{"compound": "oxygen vacancy near the a-ZrO2/a-Al2O3 interface", "system": "a-Al2O3 side, 5.2 Å from interface 2, site with 3 Al nearest neighbors", "method": "TASK", "remark": "one site in one model; a lower structure may be missing; the same calculation in HSE06 missed its lab check", "Et − Ev (+2/0), a-ZrO2 [eV]": 3.56}
{"compound": "interstitial H near the interface of amorphous ZrO2 on amorphous SiO2", "system": "1.3 Å into the amorphous SiO2 from interface 1, bonded to 1 O at charge +1, bonded to 1 Si at charge -1", "method": "HSE06", "remark": "one site in one model; its depth differs with its charge; this method missed its lab check", "Et − Ev (+1/-1), a-ZrO2 [eV]": 3.74, "EC − Et (+1/-1, a-ZrO2) [eV]": 1.32, "Et − Ev (+1/-1), a-SiO2 [eV]": 4.51, "EC − Et (+1/-1, a-SiO2) [eV]": 2.96}